* Mo2As2P [Cm]: DFT-LDA (remark: doubtful: it includes the strain energy of another functional's geometry) mixing energy relative to Mo2P3 and Mo2As3 in the C2/m structure 8.947 meV atom⁻¹